We ran r2SCAN on NaBeSb (space group P2_13, #198) and found that its magnetic moment per atom is 0.00 μB per atom.